DD-r²SCAN run on β-Si3N4 (P63/m), Mg on Si's site next to interstitial H, in its lowest form at each charge (remark: the pair may not be bound; not checked against measurements) finished: relaxation volume ΔV_rel of the -3 charge state, Fermi energy at the valence band edge = 14.2 Å³, ΔV_rel (q = -3, EF = EC) = 7.5 Å³, strain derivative of the defect formation energy, dE_f/dε, for biaxial tension in the (001) plane, q = -3, EF at the VBM = -382 meV/%, minimum ∂E_form/∂ε over orientations, uniaxial tension along [100] with lateral relaxation, charge state -3, Fermi level at Ev = -162 meV/%, formation energy change per unit tensile strain under [100] uniaxial stress, highest value over orientations, q = -3, EF at the valence band maximum = -42 meV/%
HSE06 on r²SCAN geometries run on substitutionally Br-doped w-CdS (P6_3mc), Br on 6.25% of the S sites, 1.2×10²¹ cm⁻³, periodic doping, neutral charge state, lattice vectors held at pristine r2SCAN+rVV10 values, SOC off (remark: not checked against measurements) finished: number of free electrons per dopant atom = 1, theoretical forbidden energy gap of the dopant-free host = 2.215 eV
binary-encounter-Bethe (BEB) theory on G0W0 levels//ωB97X-D3(BJ) run on gaseous [LiH]2, name: lithium hydride dimer (remark: not checked against measurements) finished: electron-impact TICS at 10 eV = 0.589 Å², electron-impact TICS at 12 eV = 1.68 Å², electron-impact TICS at 15 eV = 3.00 Å², electron-impact TICS at 20 eV = 4.38 Å², electron-impact TICS at 30 eV = 5.49 Å², electron-impact TICS at 50 eV = 5.64 Å²
LAK on r²SCAN geometries run on amorphous In-Ga-Zn-O (In:Ga:Zn = 1:3:2), Ga atom (bonded to 4 O; 2.67 Å from the defect) at interstitial H (charge -1; as a hydroxyl; nearest metals Ga at 2.4 Å, Ga at 2.7 Å, Ga at 2.7 Å, Zn at 2.7 Å and Zn at 2.7 Å) (remark: such values missed their lab check; a learned potential made the glass; metals trap two of the electrons, and in HSE06 such forms are almost never as stable as charge +1; includes a lasting rearrangement of the glass; the sign means little, as η is near 1) finished: ⁷¹Ga QCC (C_Q) = 25.7 MHz
DFT (r2SCAN) run on c-BN, C on the B site (CB), charge +1, Td symmetry, atom: the defect's C, with 4 N as neighbours finished: Einstein frequency along the stiffest axis (all other atoms fixed) = 953 cm-1, ν̃_E (intermediate-stiffness axis, all other atoms fixed) = 950 cm-1, ν̃_E (softest axis, all other atoms fixed) = 942 cm-1
transition-state theory on rev-vdW-DF2//r²SCAN+rVV10 run on (11-20)-oriented AlN surface, otherwise free of adsorbates, reaction H2O(g) + H* → OH* + H2(g) (exchange with a surface group; the molecule's H atom bonds to the surface group's H atom, and the rest of the molecule stays on the surface) at a surface Al atom, simulation box cross-sectional area: 1.07 nm2 (remark: not checked against measurements; a lower path may exist; the saddle may be that of another motion) finished: base-10 log of the elementary-step rate constant, in s⁻¹, from the adsorbed initial state at 1100 °C = 11.3, base-10 log of the elementary-step rate constant, in s⁻¹, from the adsorbed initial state at 1350 °C = 12.1, base-10 log of the elementary-step rate constant, in s⁻¹, from the adsorbed initial state at 1600 °C = 12.6
rev-vdW-DF2 run on SiHI2 adsorbed on Si-terminated C54-TiSi2(111) precovered with 10.3 CH3 per nm², 1.36 nm² cell (remark: the surface itself rearranges; includes a transfer of charge that depends on the cell, and is probably overstated; the layer has a lower arrangement that the search missed; may include a further rebuilding of the surface) finished: net charge of the adsorbed species by Bader analysis = -0.53 e, adsorption-induced work function change = 1.52 eV, highest-frequency harmonic mode of the adsorbate = 1991 cm-1
DFT (r2SCAN) run on a-GaZnO (Ga:Zn = 2:1), Zn atom (bonded to 4 O at 1.91 to 2.09 Å) (the lower in coupling of 2 such), defect-free, melt-quenched sample 3 (remark: such values missed their lab check; a learned potential made the glass) finished: ⁶⁷Zn NMR quadrupolar coupling parameter C_Q = -24.7 MHz, quadrupolar asymmetry parameter ηQ = 0.69